First-principles data

Formula, Case, Theory, Remark, Result
"wz-Zn0.67Mg0.33O with Sn and compensating vacancies on 2.08% and 2.08% of the cation lattice sites, respectively", "stress-free, one quasi-random Zn30Mg16SnO48 cell, single domain", r2SCAN+rVV10, not checked against measurements; linear only in small strains; functionals disagree widely, stress-form piezoelectric constant (e33) 2.40 C/m²
wurtzite GaN with Y on 16.7% of the cation sites, "(0001) film at +1% biaxial strain, one quasi-random Ga40Y8N48 cell, single domain", r2SCAN, not checked against measurements, stress-form piezoelectric constant (e33) 1.50 C/m²; stress-form piezoelectric constant (e31) -0.48 C/m²; stress-form piezoelectric constant (e15) -0.26 C/m²; effective e31 of a clamped film -1.08 C/m²
"AlN (wurtzite), Ga content 16.7% and Lu content 16.7% of cation sites", "stress-free, one quasi-random Al32Ga8Lu8N48 cell, single domain", LDA, not checked against measurements, stress-form piezoelectric constant (e33) 1.80 C/m²; stress-form piezoelectric constant (e31) -0.66 C/m²; stress-form piezoelectric constant (e15) -0.35 C/m²; effective e31 of a clamped film -1.44 C/m²
polar Pca2₁ ZrO2 with cation-site fractions of 6.25% La and 6.25% Ta, "(001) film at -2% biaxial strain, one quasi-random Zr28La2Ta2O64 cell, single domain, axis 1 the long one and 3 along the polarization as counted from fluorite", LDA, not checked against measurements, stress-form piezoelectric constant (e33) -1.53 C/m²; stress-form piezoelectric constant (e31) -0.54 C/m²; stress-form piezoelectric constant (e32) -1.62 C/m²; stress-form piezoelectric constant (e15) 0.05 C/m²; stress-form piezoelectric constant (e24) 1.12 C/m²
"wurtzite GaN with 41.7% Sc on the cation sublattice, the Sc atoms filling neighboring basal planes in turn", "stress-free, Ga28Sc20N48 cell, single domain", r2SCAN+rVV10, not checked against measurements, stress-form piezoelectric constant (e33) 1.10 C/m²; stress-form piezoelectric constant (e31) -0.38 C/m²; stress-form piezoelectric constant (e15) -0.33 C/m²; effective e31 of a clamped film -0.88 C/m²
polar orthorhombic (Pca21) Hf0.5Zr0.5O2 with Zn on 3.12% of the cation sites and compensating vacancies on 1.56% of the O sites, "stress-free, one quasi-random Zr16Hf15ZnO63 cell, single domain, axis 1 the long one and 3 along the polarization as counted from fluorite", HSE06, not checked against measurements, stress-form piezoelectric constant (e33) -1.19 C/m²; stress-form piezoelectric constant (e31) -1.83 C/m²; stress-form piezoelectric constant (e32) -1.57 C/m²; stress-form piezoelectric constant (e15) -0.28 C/m²; stress-form piezoelectric constant (e24) 0.56 C/m²
"polar o-phase HfO2 with Ce replacing 12.5% of the cations plane by plane, in adjacent cation planes normal to its a axis", "stress-free, Hf28Ce4O64 cell, single domain, axis 1 the long one and 3 along the polarization as counted from fluorite", PBEsol, not checked against measurements, stress-form piezoelectric constant (e33) -1.71 C/m²; stress-form piezoelectric constant (e31) -1.51 C/m²; stress-form piezoelectric constant (e32) -1.58 C/m²; stress-form piezoelectric constant (e15) -0.18 C/m²; stress-form piezoelectric constant (e24) 0.68 C/m²
orthorhombic Pca2_1 HfO2:Y (6.25% of cation sites) with compensating vacancies on 1.56% and additional uncompensated vacancies on 3.12% of the O sites, "stress-free, one quasi-random Hf30Y2O61 cell, single domain, axis 1 the long one and 3 along the polarization as counted from fluorite", HSE06, not checked against measurements; an electronic state is unsure, stress-form piezoelectric constant (e33) -1.31 C/m²; stress-form piezoelectric constant (e31) -1.42 C/m²; stress-form piezoelectric constant (e32) -1.19 C/m²; stress-form piezoelectric constant (e15) -0.21 C/m²; stress-form piezoelectric constant (e24) 0.48 C/m²